Task: estimate the r2SCAN on HSE06 geometries result for In on Ga's site next to Mn on Ga's site in wurtzite GaN in P63mc (charge -1, spin 5/2, about Cs symmetry, nucleus: Ga with 4 N at 1.90 to 1.96 Å, 3.16 Å from the atom with the most spin, mean of 2 alike).
Answer: nuclear quadrupole coupling constant (NQCC) of gallium-69 -12.2 MHz and net spin within the atom's Voronoi cell 0.012 electrons